Computed values

* B substituting for one Rh atom at a depth of 1.8 Å in Rh(100), B relaxes off the site: rev-vdW-DF2 height of B above the clean surface's top atoms -0.21 Å, displacement of B from the lattice site 1.61 Å, distance from B to the nearest Rh 2.01 Å, Bader charge of B 0.37 e, largest displacement of a host atom 0.10 Å
* amorphous indium gallium zinc oxide with an atomic ratio of In:Ga:Zn = 2:3:1, O atom (bonded to 3 In and 1 Ga; 3.78 Å from the defect) at interstitial H (charge -1; as H on metal; nearest metals In at 1.8 Å, In at 2.1 Å, Ga at 2.9 Å, In at 3.0 Å and Ga at 3.4 Å): r2SCAN (remark: such values missed their lab check; a learned potential made the glass; usually not the lowest form at this charge) quadrupole coupling C_Q of ¹⁷O -2.44 MHz, field-gradient asymmetry η 0.80
* clean Si(100)-p(2×2) surface with asymmetric dimers, C atom (bonded to 3 H and Al) of intact adsorbed AlHMe2, coverage 0.85 per nm²: HSE06 ΔSCF on r2SCAN+rVV10 geometries (remark: its lab check passed, but had no case like this; at best metastable, as a reacted form is lower) core-level C 1s binding energy (from the vacuum level of the adsorbate-free surface, calibrated to one measured line) 289.15 eV
* gaseous GaMe(iPr)⁻, anion of: isopropyl(methyl)gallium: ωB97M-V//ωB97X-D3(BJ) ground-state spin multiplicity 1
* am-InGaZnO4, In atom (bonded to 5 O; 3.20 Å from the defect) at an O vacancy (charge 0; the missing O was bonded to 2 Ga and 1 Zn; nearest metals In at 2.1 Å, Zn at 2.1 Å, Ga at 2.2 Å, Ga at 2.9 Å and In at 3.2 Å): r2SCAN (remark: not checked against measurements; a learned potential made the glass; with the core hole its sign may differ) initial-state In 1s binding-energy shift (relative to its element's mean in the defect-free film) 0.17 eV, initial-state In 1s binding-energy shift (relative to the same atom without the defect) 0.01 eV
* am-In2O3, O atom (bonded to 3 In; 2.77 Å from the defect) at an O vacancy holding two H (charge 0; as two H on metals; the missing O was bonded to 4 In; nearest metals In at 2.1 Å, In at 2.4 Å, In at 2.7 Å, In at 2.8 Å and In at 3.5 Å): r2SCAN (remark: such values missed their lab check; a learned potential made the glass; includes a lasting rearrangement of the glass) quadrupole coupling C_Q of ¹⁷O 4.28 MHz, field-gradient asymmetry η 0.55
* iPrOH adsorbed on bare Ta(110), coverage 0.81 per nm², intact: vdW-DF2 (remark: the same calculation in r2SCAN+rVV10 missed its lab check; at best metastable, as a reacted form is lower in r2SCAN+rVV10) adsorption energy (negative if bound) -0.83 eV
* N on O's site in amorphous In-Zn oxide (In:Zn = 1:5), at an O site originally bonded to Zn at 2.02 Å, Zn at 2.04 Å, Zn at 2.05 Å, In at 2.30 Å: DD-PBE0 (remark: a learned potential made the glass; not checked against measurements, and a related check on crystals missed; one site in one model) transition level below conduction band (+1/-1) 0.85 eV, transition level above valence band (+1/-1) 1.85 eV
* β-ZrF4(-111), reaction Zr* + 4 F* + C2H6(g) → Zr vacancy + ZrF3(C2H5)(g) + HF(g) at a top Zr atom (originally bonded to 6 F), 1.80 nm² cell: rev-vdW-DF2//r2SCAN+rVV10 (remark: r2SCAN+rVV10 missed its lab check on which materials etch) overall reaction energy per atom removed 4.40 eV
* conversion of the SiH2OC(CH3)(CHC(CH3)(O)) adsorbate to acetylacetonate and SiH2 adspecies at the Si-terminated (011) surface of the MnP-type phase of RhSi (unit cell with b < a < c), acac: acetylacetonate: optB88-vdW//rev-vdW-DF2 (remark: the same calculation in rev-vdW-DF2 missed its lab check) activation barrier from the adsorbed reactant 1.13 eV
* reaction RuCl2(CO)3(g) + 3 [Al(CH3)2Cl]2(g) → RuAl2(s) + 4 Al(CH3)Cl2(g) + 3 CO(g) + 8 CH3(g): RPBE//rev-vdW-DF2 (remark: this method missed its lab check, putting depositions too far uphill) electronic reaction energy 14.59 eV, reaction free energy with each gas at 1 bar (200 °C) 5.84 eV, reaction free energy with each gas at 1 bar (300 °C) 4.24 eV, reaction free energy with each gas at 1 bar (400 °C) 2.67 eV
* gaseous GaFBr⁻, singlet, anion of: bromofluorogallium: ωB97X-D3(BJ) harmonic wavenumber (mode 1 of 3 in ascending order) 126 cm-1, harmonic wavenumber (mode 2 of 3 in ascending order) 188 cm-1, harmonic wavenumber (mode 3 of 3 in ascending order) 511 cm-1